- Nb2W in I4/mmm, (001) surface, 14.6 Å film: HSE03 vacuum work function 3.88 eV
- HfNi2Si2 in I4/mmm, Ge substituting for Ni, 1 in 10: MACE-MPA-0 (machine-learned potential) ΔE_sub 2.26 eV
- AgCCa2Ni in P4/mmm: hybrid DFT (HSE06) density of states N(E) averaged over approximately EF ± 0.4 eV 0.298 states/eV per atom
- In2GaSb3 in C2/m, (001) surface, 16.8 Å film: DFT (r2SCAN) vacuum work function 4.46 eV